{"formula": "LaFe₂Ge₂", "sg": "I4/mmm", "case": "(1 0 1) facet, 3.8 Å thick", "xc": "DFT (LDA)", "remark": "doubtful", "N(E) within ~0.2 eV of EF [states/eV per atom]": 1.287}
{"formula": "Ruddlesden-Popper Ba₂RuO₄", "xc": "DFT (LDA)", "N(E) within ~0.2 eV of EF [states/eV per atom]": 0.562}